Computed values

ordered Hf0.5Zr0.5O2 (P21), Re replacing Hf, an ordered alloy
functional: HSE06
nearest-neighbour distance dNN of Re (neighbour: O), charge 0: 1.99 angstrom
off-centre displacement of the Re atom at charge 0: 0.28 angstrom
nearest-neighbour distance dNN of Re (neighbour: O), charge -1: 2.01 angstrom
off-centre displacement of the Re atom at charge -1: 0.43 angstrom
nearest-neighbour distance dNN of Re (neighbour: O), charge -3: 2.04 angstrom
off-centre displacement of the Re atom at charge -3: 0.72 angstrom